First-principles data

## amorphous SiO2 with a methylated surface, used as a model of SiOCH, having 2.8 Si-CH3 and 1.4 OH per square nanometer, reaction O-H* + SiH3Me → O-SiH2Me* + H2 (SiH3Me = methylsilane), cell footprint 1.45 nm², gas pressure set to 10 Pa
transition-state theory on HSE06-D3(BJ)//r²SCAN+rVV10 results
remark: r2SCAN+rVV10 missed its lab check on sticking probabilities; one patch of a glass that a learned potential made; the slab may have a lower form
log10 of net reaction events per site per second at 150 °C, disregarding competing reactions: -13.1
log10 of net reaction events per site per second at 250 °C, disregarding competing reactions: -10.5
log10 of net reaction events per site per second at 350 °C, disregarding competing reactions: -8.7
log10 of net reaction events per site per second at 450 °C, disregarding competing reactions: -7.3

## a-Si3N4 with 4.3 NH2/nm² and 4.3 NH/nm², reaction [C5H7O2]* + Hf(OiPr)4 → OiPr* + [C5H7O2]Hf(OiPr)3 (Hf(OiPr)4 = tetraisopropoxohafnium) at a full inhibitor layer of acetylacetone (enol) (bound by Hacac + NH2* → C5H7O2* + NH3; 3.4 per nm²), less one molecule per cell,, cell footprint 1.16 nm², gas pressure set to 10 Pa
transition-state theory on ωB97M-V//r²SCAN+rVV10 results
remark: not checked against measurements; crowded by its periodic images; its edge-sharing tetrahedra may be unusually reactive; one patch of a glass that a learned potential made; the slab has a lower form; with estimated vibrations
log10 of net reaction events per site per second at 150 °C, disregarding competing reactions: -24.4
log10 of net reaction events per site per second at 250 °C, disregarding competing reactions: -20.9
log10 of net reaction events per site per second at 350 °C, disregarding competing reactions: -18.6

## bare W(110), reaction Hf(OtBu)4 → C16H35HfO4* + H* (by C-H scission; Hf(OtBu)4 = tetrakis(tert-butoxo)hafnium) at a full inhibitor layer of butanethiol (bound by BuSH → C4H9* + S* + ½ H2; 2.7 per nm²), less one molecule per cell,, 1.48 nm² cell, gas at 10 Pa
transition-state theory on r²SCAN+rVV10 results
remark: not checked against measurements; assumes that the H is carried off; with estimated vibrations
log10 of net reaction events per site per second at 150 °C, disregarding competing reactions: -0.3
log10 of net reaction events per site per second at 250 °C, disregarding competing reactions: -1.7
log10 of net reaction events per site per second at 350 °C, disregarding competing reactions: -2.6

## amorphous Al2O3 with 7.2 OH per nm², reaction Mo(CO)6 → Mo(CO)5* + CO at a full inhibitor layer of butyl(dimethylamino)dimethylsilane (bound by SiMe2(nBu)(NMe2) + H* → SiC6H15* + C2H7N; 2.7 per nm²), less one molecule per cell,, 1.11 nm² cell, gas at 10 Pa
transition-state theory on HSE06-D3(BJ)//r²SCAN+rVV10 results
remark: not checked against measurements; one patch of a glass that a learned potential made; the reference layer relaxed to a lower form; the slab has a lower form; with estimated vibrations
log10 of net reaction events per site per second at 150 °C, disregarding competing reactions: -16.2
log10 of net reaction events per site per second at 250 °C, disregarding competing reactions: -13.2
log10 of net reaction events per site per second at 350 °C, disregarding competing reactions: -11.1